Calculated properties

| Compound | Symmetry | Case | Functional | Computed bandgap [eV] |
|---|---|---|---|---|
| monoclinic Ga2Al4N3P3 | Cm | +2% biaxial strain in the (100) plane | PBEsol+D3 | 0.3 |
| Mg2Zn4Se5S | P1 | - | r2SCANh | 2.8 |
| hexagonal LaGe3 | P6_3/mmc | on the lattice of EuGe3 | DFT-PBEsol | 0.0 |
| ScGa2AlN4 | Pm | +2.25% shear strain between [100] and [010] | r2SCAN0 | 5.0 |